SevenNet-0 (machine-learned potential) predicts that Li7InO4 in C2/m has a cell volume per atom of 12.9 Å^3/atom.

DFT (LDA) predicts that AlGaAsSb in P3m1 has a cell parameter a of 4.116 Å, a length of lattice vector c of 6.789 Å, a mass per unit volume of 4.891 g/cc, a mean distance to the closest neighbouring atom of 2.483 Å, a minimum first-shell distance around Ga of 2.440 Å and a distance from Ga to its farthest first-shell neighbor of 2.566 Å.

When BaAl4 (I4/mmm) is measured, the formation enthalpy is -28 kcal/mol, or -0.243 eV/atom (298 K). DFT-PBE predicts that BaAl4 in I4/mmm has an E_form of -0.26 eV per atom.

DFT-PBEsol predicts that MnRu2Al in I4/mmm (-2% biaxial strain in the (001) plane) has a mean density of states in a window of roughly ±0.4 eV centred on E_F of 0.460 states/eV per atom, a largest local spin magnetic moment μ_spin of 2.370 μB, an E_strained − E_unstrained of 13.88 meV/atom and a mean in-plane normal stress in the tension-positive convention of -8.626 GPa.

DFT (LDA) predicts that ordered GaSb0.5As0.5 in P-4m2 has a cell parameter a of 4.136 Å, a length of lattice vector c of 17.46 Å, a mass per unit volume of 5.606 g/cc, a mean distance to the closest neighbouring atom of 2.520 Å, a minimum first-shell distance around As of 2.472 Å and a distance from As to its farthest first-shell neighbor of 2.475 Å.

DFT-PBEsol gives Al2CuAgSe4 in I-4 an E_form of -0.58 eV per atom.

DFT-PBEsol predicts that ordered TaSi0.5Ge0.5 in Pmm2 has a speed of sound (shear waves, polycrystal) of 2.151 km s⁻¹ and a Debye temperature from elastic constants of 286.0 K.

PET-OMat-S (machine-learned potential) gives LaNaPI in P4/mmm a stiffness matrix element C44 of 13.26 GPa, a ν_VRH of 0.251, a polycrystalline P-wave velocity of 4.024 km s⁻¹, a speed of sound (shear waves, polycrystal) of 2.320 km s⁻¹ and a Debye temperature from elastic constants of 245.6 K.

DFT-PBEsol predicts that ordered Sc0.5Al0.5N in C2/m (+0.8% biaxial strain in the (010) plane) has a lowest ω_opt(Γ) (< 0 if imaginary) of 185.8 cm-1 and an average electronic part of the relative permittivity of 8.127.

DFT-PBEsol predicts that AlBP2 in R3m has a cell volume per atom of 15.9 Å^3/atom.

PBE+U gives Rh3GdSi7 in R-3c a cell parameter a of 7.645 Å and a length of lattice vector c of 20.04 Å.

optB88-vdW predicts that Sn4TiS8Se2 in P3m1 (remark: doubtful: the gap is so narrow that the bands may be inverted) has a harmonic mean of the directional hole effective masses of 0.601 m_0.